SiHCl2(ads) → SiCl2(ads) + H(ads) on Si-terminated Mo5Si3(110)
functional: harmonic transition-state theory on optB88-vdW//rev-vdW-DF2
remark: the same calculation in rev-vdW-DF2 missed its lab check on barriers
log10(k_f/s⁻¹) at 200 °C: 6.0
log10(k_f/s⁻¹) at 300 °C: 7.3
log10(k_f/s⁻¹) at 400 °C: 8.2
log10 of the reverse rate constant in s⁻¹ at 300 °C, per site at unit coverages: 5.9

one In atom on substrate-free graphene with a V_6 hole (one C6 ring removed) and one F attached to each of its 6 rim atoms, at the highest point of the minimum-energy path through the sheet
functional: r2SCAN+rVV10
normal distance to the central plane of the 2D layer: 2.47 angstrom
Bader charge of In: 0.79 e
m_Hirshfeld(In): 0.03 Bohr magnetons
net spin moment: 1 Bohr magnetons
shortest In-F distance: 2.23 angstrom
deformation energy of the sheet: 1.35 eV

magnesia, Se_{O} center, using elemental reference phases for the atomic chemical potentials
functional: DFT-HSE06
remark: not checked against measurements
defect formation energy at mid-gap: 7.28 eV
stable charge state q at midgap E_F: 0.00 e
defect formation energy at the valence band maximum (q = +4): 4.59 eV
defect formation energy at the valence band maximum (q = +1): 6.23 eV
defect formation energy at the valence band maximum (q = 0): 7.28 eV

near-interface Si dangling bond with three Si back-bonds at HfSiO4/Si(001), bottom interface Si(001)/HfSiO4, no. 2, 0.6 Å on the Si side
functional: TASK
remark: one site in one model; one charge is only metastable; the same calculation in HSE06 failed its lab check
defect level (+1/0) above E_V of silicon: -0.28 eV

dissociation of SiH2BrI into SiHBrI and H in the gas phase
functional: CCSD(T)//ωB97X-D3(BJ)
remark: not checked against measurements
bond cleavage energy at 0 K: 3.75 eV

ThCr2Si2-type BaNi2As2, r2SCAN lattice parameters and atomic positions
functional: r2SCAN + spin-orbit coupling + Boltzmann transport with a constant mean free path
remark: not checked against measurements
relative resistivity change in a transverse magnetic field (orbital effect, averaged over three axes, B times mean free path of 100 T nm): 0.95 %
relative resistivity change in a transverse magnetic field (orbital effect, averaged over three axes, B times mean free path of 1000 T nm): 36 %
longitudinal orbital MR (three-axis average, field × mean free path = 100 T nm): 0.22 %
longitudinal orbital MR (three-axis average, field × mean free path = 1000 T nm): 9.3 %

gaseous BClI, name: chloroiodoboron
functional: binary-encounter-Bethe (BEB) theory on Hartree-Fock orbitals with an ωB97M-V threshold
remark: not checked against measurements
total EI cross section (10 eV): 0.256 Å²
total EI cross section (12 eV): 0.905 Å²
total EI cross section (15 eV): 2.34 Å²
total EI cross section (20 eV): 4.87 Å²
total EI cross section (30 eV): 7.89 Å²
total EI cross section (50 eV): 9.86 Å²

nickel monoaluminide (Pm-3m), Zr_{Al} center
functional: PBEsol on r2SCAN geometries
remark: not checked against measurements
solution energy of Zr relative to bulk Zr and bulk Al: 1.06 eV

CaPd2P2 (I4/mmm), r2SCAN lattice parameters and atomic positions
functional: LAK + Boltzmann transport with a constant relaxation time
remark: the same calculation in r2SCAN missed its lab check on Hall coefficients for a constant mean free path; the mean Hall coefficient's sign depends on the scattering that is assumed
ordinary low-field Hall coefficient R_H for B ∥ a at 295 K (negative for electrons): -0.742 ×10⁻¹⁰ m³/C
ordinary weak-field Hall coefficient at 295 K with the field along the c axis (negative for electron-like carriers): 0.662 ×10⁻¹⁰ m³/C
direction-averaged initial slope dρ_H/dB of the ordinary Hall resistivity at 295 K (negative if electron-like): -0.274 ×10⁻¹⁰ m³/C

KNb4O6 (P4/mmm), r2SCAN lattice parameters and atomic positions
functional: LAK + Boltzmann transport with a constant mean free path
remark: not checked against measurements
relative resistivity change in a transverse magnetic field (orbital effect, averaged over three axes, B times mean free path of 100 T nm): 0.55 %
relative resistivity change in a transverse magnetic field (orbital effect, averaged over three axes, B times mean free path of 1000 T nm): 20 %
longitudinal orbital MR (three-axis average, field × mean free path = 100 T nm): 0.12 %
longitudinal orbital MR (three-axis average, field × mean free path = 1000 T nm): 4.1 %

free pair of neutral iron and lanthanum atoms, energies in the center-of-mass system, collision at zero impact parameter, lowest state found
functional: scalar-relativistic Hartree-Fock
remark: not checked against measurements
distance of closest approach at 10 eV: 1.682 angstrom
distance of closest approach at 30 eV: 1.357 angstrom
distance of closest approach at 100 eV: 1.078 angstrom
distance of closest approach at 300 eV: 0.857 angstrom
distance of closest approach at 1000 eV: 0.626 angstrom
distance of closest approach at 3000 eV: 0.4493 angstrom

an O vacancy in amorphous In-Ga-Zn oxide (In:Ga:Zn = 1:4:1), 174-atom sample no. 2
functional: r2SCAN + transition-state theory
remark: a learned potential made the glass; not checked against measurements
log10 D (cm²/s) at 100 °C, E_F at the CBM, with trapping in charge state 0: -16.6
log10 D (cm²/s) at 200 °C, E_F at the CBM, with trapping in charge state 0: -13.5
log10 D (cm²/s) at 300 °C, E_F at the CBM, with trapping in charge state 0: -11.5
log10 D (cm²/s) at 400 °C, E_F at the CBM, with trapping in charge state 0: -10.1

the gas-phase dissociation Ru(CO)3(NH3)⁻ → Ru(CO)2(NH3)⁻ + CO
functional: ωB97M-V//ωB97X-D3(BJ)
remark: not checked against measurements
dissociation energy at 0 K: 1.61 eV

short-circuited TaN(111)/GaN(0001)/TaN(111) capacitor with a wurtzite film and N-terminated electrodes, monodomain ferroelectric 8 cation layers thick, rocksalt-structured TaN strained to be commensurate with it, sharp interfaces
functional: PBEsol in Quantum ESPRESSO on r2SCAN+rVV10 geometries
remark: the same calculation in HSE06 missed its lab check; an electrode reconstructed; in GaN, electron barriers came out too high and hole barriers too low
electron injection barrier at the electrode from which the polarization points away: 0.94 eV
electron barrier Φ_e at the interface with positive bound polarization charge: 0.65 eV
E_F − E_V at the interface that the polarisation points away from: 1.00 eV
p-type SBH (polarization into the interface): 1.30 eV

amorphous In-Zn oxide (In:Zn = 1:2), O atom (bonded to 1 In and 3 Zn; 2.64 Å from the defect) (the lower in coupling of 2 such) at an O vacancy holding one H (charge -1; as H on metal; the missing O was bonded to 2 In and 2 Zn; nearest metals Zn at 1.9 Å, Zn at 2.0 Å, In at 2.2 Å, In at 2.4 Å and Zn at 3.3 Å)
functional: LAK on r2SCAN geometries
remark: such values missed their lab check; a learned potential made the glass; it may ionize in a larger cell; metals trap two of the electrons, and in HSE06 such forms are almost never as stable as charge +1
¹⁷O NMR quadrupolar coupling parameter C_Q: 2.33 MHz

H-covered Ge(110), reaction SnCl2(g) + H* → SnHCl2* (insertion in a surface bond) at a surface Ge atom, 1.36 nm² cell
functional: transition-state theory on RPBE//r2SCAN+rVV10
remark: not checked against measurements
log10 r (r in s⁻¹ per free site), from the gas phase at 1 Torr and 300 °C: -13.4
log10 r (r in s⁻¹ per free site), from the gas phase at 1 Torr and 400 °C: -11.2
log10 r (r in s⁻¹ per free site), from the gas phase at 1 Torr and 500 °C: -9.5

α-Al2O3 (R-3c), C on Al's site next to interstitial O, charge +2, spin 1/2, about C1 symmetry, nucleus: O with 4 Al at 1.84 to 2.10 Å, 2.27 Å from the atom with the most spin
functional: DFT-HSE06
¹⁷O HFC principal value A_ii (lowest in magnitude): -10.4 MHz
intermediate-magnitude principal value of the ¹⁷O hyperfine tensor: -10.5 MHz
largest-magnitude principal value of the ¹⁷O hyperfine tensor: -56.9 MHz
core-polarization contribution to the ¹⁷O isotropic hyperfine coupling constant: 12.4 MHz

amorphous InGaZnO_x (In/Ga/Zn molar ratio 2/1/1), Ga atom (bonded to 4 O; 3.94 Å from the defect) at an O vacancy holding one H (charge +1; as H on metal; the missing O was bonded to 3 In and 1 Ga; nearest metals In at 2.0 Å, Ga at 2.0 Å, In at 2.7 Å, In at 3.3 Å and Ga at 3.6 Å)
functional: LAK on r2SCAN geometries
remark: such values missed their lab check; a learned potential made the glass
C_Q(⁷¹Ga): 12.8 MHz

MoSi2 (I4/mmm), free-standing 1.78 nm thick (101) film, 18 atomic layers, both faces Si-terminated and cut 0.99 Å above the next Mo layer, 300 K, current along [010]
functional: PBEsol + non-self-consistent spin-orbit coupling on rescaled r2SCAN geometries
remark: not checked against measurements
conductance per unit width in the ballistic limit (Fermi energy shifted by -0.2 eV): 10.2 G₀/nm
conductance per unit width in the ballistic limit (Fermi energy shifted by -0.1 eV): 9.01 G₀/nm
conductance per unit width in the ballistic limit (Fermi energy shifted by +0.1 eV): 7.65 G₀/nm
conductance per unit width in the ballistic limit (Fermi energy shifted by +0.2 eV): 6.60 G₀/nm

coherently strained 2 ML Cu overlayer on Co(0001)
functional: r2SCAN+rVV10
remark: the added element's arrangement is assumed
WF: 4.9 eV

gallium(III) nitride, Rh_{Ga} center
functional: DFT-r2SCAN
nearest-neighbour distance d_NN of Rh (neighbour: N), charge +2: 1.93 angstrom
Rh dopant offset from the lattice site at q = +2: 0.06 angstrom
nearest-neighbour distance d_NN of Rh (neighbour: N), charge +1: 1.98 angstrom
Rh dopant offset from the lattice site at q = +1: 0.09 angstrom
nearest-neighbour distance d_NN of Rh (neighbour: N), charge 0: 2.04 angstrom
Rh dopant offset from the lattice site at q = 0: 0.03 angstrom

CH3CH2CH2C adsorbed on Si-terminated tetragonal WSi2(112)
functional: rev-vdW-DF2
shortest C-Si distance (adsorbate C, surface Si): 1.84 angstrom
shortest C-W distance (adsorbate C, surface W): 2.29 angstrom
largest C-C bond length inside the adsorbate: 1.54 angstrom

reaction Ir(MeCp)(cod)* → Ir(cyclo[C(CH2)CHCHCHCH])(cod)* + H* on Ir(111) precovered with 1.2 (MeCp) per nm², 1.61 nm² cell, cod: 1,5-cyclooctadiene
functional: RPBE//rev-vdW-DF2
remark: any barrier to entering the layer is left out
E_TS − E(gas-phase reactant): 1.60 eV

BN (F-43m), in tension along [111], other stresses relaxed
functional: DFT-PBEsol
remark: the same calculation in r2SCAN missed its lab check
theoretical tensile strength, taken at the first true-stress peak: 61.5 GPa

cyclo[CCHCH(O)CH2CH2CH](ads) + O(ads) → cyclo[CCCH2CH2CH(O)CH](ads) + OH(ads) on Ru(0001)
functional: r2SCAN+rVV10//rev-vdW-DF2
remark: the same calculation in rev-vdW-DF2 missed its lab check
activation barrier from reactants adsorbed at infinite separation: 1.49 eV

an O vacancy with added S near the interface of amorphous SiO2 on amorphous InGaZnO4 (model 2), 1.7 Å into the amorphous SiO2 from interface 1
functional: DFT-HSE06
remark: one site in one model
net spin moment of the cell at charge +1: 1 Bohr magnetons
shortest bond length of the S atom, to Si, charge state +1: 2.189 angstrom
IAO atomic charge of S for the defect in charge state +1: -0.02 e
maximum Hirshfeld spin moment on a single atom (S), charge state +1: 0.73 Bohr magnetons

5-layer stack of WS2 in AbA CaC AcA CaC AcA stacking, stacking notation starts at the bottom, capitals mark anions
functional: r2SCAN+rVV10
remark: not checked against measurements
energy of the valence band top at the Gamma point measured from the vacuum level above: -5.328 eV
contribution of layer 1 from the bottom to the valence band maximum: 9 %
contribution of layer 2 from the bottom to the valence band maximum: 29 %
contribution of layer 3 from the bottom to the valence band maximum: 35 %
contribution of layer 4 from the bottom to the valence band maximum: 22 %
contribution of layer 5 from the bottom to the valence band maximum: 5 %

amorphous hydrogenated silicon carbonitride (a-SiCN:H) containing 39 at.% hydrogen (Si36N22C28H54 model), one HF molecule, diffusion bottleneck in a single cell, its center 1.35 Å from the closest atom of the guest-free glass, closest contact d(H–N) = 1.97 Å
functional: r2SCAN+rVV10
remark: not checked against measurements; the glass is a bond-switching model; for the intact gas, which may also react with the glass; what the saddle joins is unconfirmed; the barrier is only a lower bound for its path; a lower path may be missing
bottleneck energy of the easiest permeation path through the glass, relative to the permeant in vacuum: 0.45 eV
diffusion barrier (highest point on the lowest-barrier path through the glass, relative to the lowest-energy site): 1.31 eV
ZPE correction to the permeation barrier: 0.07 eV

single Ga atom on freestanding monolayer h-BN with one B vacancy
functional: rev-vdW-DF2 on r2SCAN+rVV10 geometries
remark: the same calculation in r2SCAN+rVV10 missed its lab check
adsorption energy at the most stable site, relative to the isolated atom (positive = bound): 8.38 eV
transition-state energy for penetration relative to the free atom: -7.81 eV
lowest-energy-site energy with respect to an adatom on the pristine monolayer: -8.07 eV
energy at the through-sheet saddle point with respect to an adatom on the defect-free sheet: -7.50 eV

the reaction SiCl3* → SiCl2* + Cl* on Ni/Si-terminated NiSi(111)
functional: rev-vdW-DF2
remark: this method missed its lab check
forward activation barrier from the adsorbed reactant: 0.15 eV

gaseous SiHF2I, name: difluoroiodosilane
functional: ωB97X-D3(BJ)
d(Si–H): 1.465 angstrom
Si(center)–F(ligand) distance: 1.585 angstrom
d(Si–I): 2.388 angstrom
F–Si–F angle: 108 deg
F–Si–H angle: 109 deg
F–Si–I angle: 109 deg

amorphous InGaZnO_x (In/Ga/Zn molar ratio 10/1/1), O atom (bonded to 2 In and 1 Ga; 2.77 Å from the defect) at an O vacancy holding one H (charge +1; as H on metal; the missing O was bonded to 3 In; nearest metals In at 1.8 Å, In at 2.2 Å, In at 2.3 Å, In at 3.2 Å and In at 3.6 Å)
functional: HSE06 on r2SCAN geometries
remark: such values missed their lab check; a learned potential made the glass
¹⁷O NMR quadrupolar coupling parameter C_Q: 5.91 MHz